Computed values

The etch step (*O)3Si(OH) + HF(g) + HF(g) → (*O)2SiF(OH) + *OH + HF(g) (HF breaking the Si-O back bond, with a second HF as the proton's relay) on a-SiO2 with a free-OH surface coverage of 1.4 groups/nm² (initial d(Si-O) = 1.62, 1.63, 1.65, 1.66 Å at the reacting Si, 1.66 Å bond broken, cell area 1.45 nm²) was studied in transition-state theory on r²SCAN+rVV10 (remark: this method missed its lab check on barriers; a higher saddle may lie on the way; a lower adsorbed state, with the proton already passed, may exist; one patch of a glass that a learned potential made; one site of one small amorphous model; the surface is metastable, as it has a lower form), where its common logarithm of the rate coefficient in s⁻¹ for crossing the barrier from the adsorbed state at 25 °C equals -2.6, its common logarithm of the rate coefficient in s⁻¹ for crossing the barrier from the adsorbed state at 250 °C equals 4.0 and its common logarithm of the rate coefficient in s⁻¹ for crossing the barrier from the adsorbed state at 600 °C equals 7.5.

O interstitial in amorphous In-Zn-O (In:Zn = 1:2) (at a site where it rests at charge 0 as a peroxide ion, with O bonded to Zn at 1.95 Å, Zn at 2.30 Å, In at 2.31 Å, and O bonded to Zn at 1.93 Å, Zn at 2.11 Å, Zn at 2.41 Å) was studied in r²SCAN (remark: a learned potential made the glass; not checked against measurements, and a related check on crystals missed; one site in one model), where its charge-state transition level (0/−2) referenced to the VBM equals 0.53 eV.

The Ga vacancy in beta-Ga2O3 (at the Ga site with 4 O neighbors (average distance 1.84 Å), spin moment 3 μB in the +2 charge state and 2 μB in the +1 charge state) was studied in HSE06 (remark: the same atoms are lower as another defect; the spin is unsure), where its charge-state transition level (+2/+1) referenced to the VBM equals 0.37 eV and its charge-state transition level (+2/+1) under the CBM equals 3.84 eV.

An O atom (bonded to 2 Ga and 1 Zn at 1.80 to 1.96 Å) in amorphous oxide with a metal composition of In:Ga:Zn = 1:3:2 (sample 5, generated by quenching, no defect introduced) was studied in HSE06 on r²SCAN geometries (remark: such values missed their lab check; a learned potential made the glass), where its ¹⁷O quadrupole coupling constant (C_Q) equals 5.66 MHz.

Within DD-r²SCAN, a P-on-O substitution in m-HfO2 (O site in a shell of 3 Hf, mean radius 2.08 Å, charge states +2 and +1 with net moments of 1 μB and 0 μB respectively, the +1 state being metastable) (remark: it has rearranged away from the named sites; one charge is never the lowest (negative U); the host also self-traps holes; such values missed their lab check) is found to have a PL FWHM (0 K, hole capture, initial charge +1) of 0.51 eV.

the H⁻ + MoF4⁺ ion-pair channel of gas-phase MoHF4 under electron impact was studied in B2GP-PLYP-D3(BJ)//ωB97X-D3(BJ) (remark: not checked against measurements), where its thermochemical threshold at 0 K equals 10.65 eV.

Within harmonic transition-state theory on rev-vdW-DF2, the reaction CH3NHC* → CH2NHC* + H* on Ir(111) (remark: this method missed its lab check on barriers) is found to have a log10(k1/s⁻¹), forward step, T = 200 °C of 2.4, a log10(k1/s⁻¹), forward step, T = 300 °C of 4.0, a log10(k1/s⁻¹), forward step, T = 400 °C of 5.1 and a base-10 logarithm of the per-site reverse rate constant in s⁻¹ at 300 °C and unit coverages of 8.2.

Within ωB97M-V//ωB97X-D3(BJ), the gas-phase reaction Si(CH3)3(N(CH3)2) + Si(NH2)4 → Si(CH3)3(NH2) + Si(NH2)3(N(CH3)2) (second reactant: a molecular model of an amino group; surface modeled: silicon nitride) (remark: not checked against measurements) is found to have an enthalpy of the singlet transition state for step 1 of 2 relative to the separated reactants at 298 K of 105.5 kJ mol⁻¹.

the gas-phase reaction V(NMe2)4 + NH3 → V(NH2)(NMe2)3 + HNMe2 was studied in transition-state theory on r²SCAN-D4//PBE0-D3(BJ) (remark: not checked against measurements; the barrier from the reactants' complex may be much higher), where its log10 k_eff (s⁻¹) per molecule at 100 Pa co-reactant pressure and 200 °C equals -5.2, its log10 k_eff (s⁻¹) per molecule at 100 Pa co-reactant pressure and 300 °C equals -3.9 and its log10 k_eff (s⁻¹) per molecule at 100 Pa co-reactant pressure and 400 °C equals -2.9.

The reaction MoCp2H2 → MoH(C5H5)2* + H* (MoCp2H2 = bis(cyclopentadienyl)dihydridomolybdenum) at a full inhibitor layer of acetic acid (bound by AcOH → C2H3O* + O* + ½ H2; 3.9 per nm²) on Mo(110) (clean surface) (surface cell area 1.54 nm², p = 10 Pa) was studied in transition-state theory on r²SCAN+rVV10 (remark: not checked against measurements; a higher saddle may lie on the way; a spectator ligand has slipped on or left its metal; with estimated vibrations), where its Arrhenius Ea of the reaction from the adsorbed state at 250 °C equals 0.10 eV, its log10 A (s⁻¹), reaction from the adsorbed state, 250 °C equals 13.1, its log10(k/s⁻¹) from the adsorbed state at 250 °C equals 12.1, its log10 of the backward rate constant (s⁻¹) at 250 °C equals 8.6 and its log10 of the fraction of impinging molecules that react at 250 °C equals -3.5.

the gas-phase protolysis SiH3N(CH3)2 + CH3OH → SiH3OCH3 + HN(CH3)2 was studied in transition-state theory with Eckart tunneling on PBE0-D3(BJ)//ωB97X-D3(BJ) (remark: the same calculation in ωB97M-V missed its lab check on rates), where its log10 of the high-pressure-limit rate constant (cm³ molecule⁻¹ s⁻¹) at 100 °C equals -21.1, its log10 of the high-pressure-limit rate constant (cm³ molecule⁻¹ s⁻¹) at 200 °C equals -19.8, its log10 of the high-pressure-limit rate constant (cm³ molecule⁻¹ s⁻¹) at 300 °C equals -18.9 and its log10 of the high-pressure-limit rate constant (cm³ molecule⁻¹ s⁻¹) at 400 °C equals -18.3.

the gas-phase ion-pair formation e⁻ + MoF5(SMe) → MoF5⁻ + SMe⁺ + e⁻ was studied in r²SCAN-D4//ωB97X-D3(BJ) (remark: not checked against measurements), where its thermochemical threshold at 0 K equals 7.93 eV.

Within rev-vdW-DF2, an ordered monolayer of the alcohol C8H18O (R-OH → RO* + H*, R = octyl, H* on a surface anion) on unmodified WO3(001) in the monoclinic phase (1-molecule cell, 1.84 molecules/nm²) (remark: this kind of calculation missed its lab check; such changes were mostly too negative; protons moved, so the layer isn't quite the equation's product) is found to have a Φ_coated − Φ_uncoated (step in E_vac at zero band bending) of -1.15 eV.

Within PBEsol (partly with r²SCAN force constants) + T-matrix and Boltzmann transport, a Co-on-C substitution in 4H-SiC (polytype 4H, site C(k), defect charge +1, Co relaxed off-site (akin to interstitial + adjacent vacancy), defect density 1e20 cm^-3, scattering by free carriers excluded, direction-averaged) (remark: the same calculation in r2SCAN missed its lab check on dopants that give free carriers; from a small supercell, whose images affect the defect strongly; rough, as a distortion around the defect is nearly unstable) is found to have a κ_lat at 300 K with the defects modeled as pure mass disorder of 220 W/(m·K).

A N-on-O substitution in zircon-type HfSiO4 (charge +3, spin 1, about C1 symmetry, nucleus: Hf with 8 O at 2.00 to 2.68 Å, 3.66 Å from the atom with the most spin) was studied in HSE06 (remark: this charge is never the stable one; a lower, rearranged state exists; the isotropic part lacks core polarization), where its isotropic hyperfine coupling constant of ¹⁷⁷Hf equals 1.60 MHz and its dipolar ¹⁷⁷Hf hyperfine coupling constant T (A∥ = a_iso + 2T) equals 0.47 MHz.

Within r²SCAN+rVV10, tetragonal (P42/nmc) ZrO2 with La on 3.12% of the cation sites and Nb on 3.12% of the cation sites (stress-free, one quasi-random Zr30LaNbO64 cell) (remark: this method missed its lab check) is found to have a mean static dielectric constant at fixed strain of 49.9, a smallest principal static relative permittivity, strain-clamped of 19.2, an intermediate principal value of the clamped static dielectric tensor of 61.8 and a highest principal component of the static clamped-strain permittivity of 68.7.

Within ωB97X-D3(BJ), the TS of the addition channel leading to MoO(SiH3)(OH)Br2 in the gas-phase reaction of MoO2Br2 with SiH4 (singlet pathway) is found to have a r_H–Si (breaking bond) of 1.88 angstrom, a breaking-bond H-Si MBO of 0.26, a r(Mo–Si) for the bond being formed of 2.73 angstrom, a Mayer bond order between the bond-forming Mo and Si atoms of 0.67, a r(H–O) for the bond being formed of 1.27 angstrom and a Mayer bond order between the bond-forming H and O atoms of 0.40.

the gas-phase dissociation Zn(allyl)Cl → Zn(allyl) + Cl was studied in CCSD(T)//ωB97X-D3(BJ) (remark: not checked against measurements), where its ΔE_diss(0 K) equals 4.62 eV.

B on Si's site next to Si on N's site in beta-Si3N4 (space group P63/m) (in its lowest form at each charge) was studied in DD-r²SCAN (remark: not checked against measurements), where its minimum eigenvalue of the elastic dipole tensor P(q = +2), electron chemical potential at the VBM (positive for a defect that expands the host) equals -11.1 eV, its P2 (principal elastic dipole components ordered P1 ≤ P2 ≤ P3, positive = expansive), q = +2, EF = E_VBM equals 7.3 eV and its most positive principal value of the elastic dipole tensor for charge state +2, Fermi level pinned at the VBM (positive for an expansive defect) equals 25.6 eV.

Within ωB97X-D3(BJ), gaseous NiHCl⁺ (doublet, rearranged, cation of: chlorohydridonickel) is found to have a ZPE correction of 0.229 eV.

the hydrolysis of the Ge-Ge bond in GeH(GeH3)2-GeH3 (a cluster model of germanium) in aqueous solution (neat H₂O, direct path not via an adduct, 3 added explicit H₂O) was studied in ωB97M-V/C-PCM//B3LYP-D4 (remark: this method missed its lab check; in ωB97M-V/SMD it lies below a neighboring minimum, so is no barrier from that side), where its Gibbs energy ΔG of transition state 2 (transfer of hydrogen) relative to the infinitely separated reactants at 25 °C equals 178.9 kJ mol⁻¹ and its free energy of the H-transfer transition state TS3 relative to the isolated reactants at 25 °C equals 172.1 kJ mol⁻¹.

Within r²SCAN+rVV10, a substrate-free Hf0.5Zr0.5O2 film 6 cation layers thick, cut parallel to the (001) plane of the tetragonal P42/nmc crystal (3.6 × 3.6 × 5.2 Å cell setting, Hf/Zr ordered in alternate layers, substitutional NH on 1 O site(s) per 26 Å² of each surface) (remark: not checked against measurements) is found to have a mean cation q_Bader (cation layer 1 from the surface, two-face average) of 2.56 e, a mean cation q_Bader (cation layer 2 from the surface, two-face average) of 2.67 e and a mean cation q_Bader (cation layer 3 from the surface, two-face average) of 2.67 e.

Within RPBE//r²SCAN+rVV10, the reaction PH2* + H* → PH* + H2(g) (elimination from an adsorbed fragment; the group's H leaves with the other site's H, and its P atom bonds to that site) at neighbouring atoms of two dimers in one row (Ge-PH2 and Ge-H) on otherwise H-terminated Si(001)-(2×1) (2.36 nm² surface cell) (remark: not checked against measurements; a spin crossing wasn't calculated) is found to have an activation energy Ea of 1.98 eV and an activation energy of the reverse reaction starting from the adsorbed products of 0.84 eV.

Within r²SCAN, WSi2 (space group I4/mmm) (C11b structure, in shear on (001) along [110], other stresses relaxed) is found to have an energy increase ΔE relative to the unsheared crystal at 21% shear strain of 359.9 meV atom⁻¹, an energy increase ΔE relative to the unsheared crystal at 24.5% shear strain of 466.7 meV atom⁻¹, an energy increase ΔE relative to the unsheared crystal at 28% shear strain of 578.5 meV atom⁻¹ and an energy increase ΔE relative to the unsheared crystal at 29.8% shear strain of 633.2 meV atom⁻¹.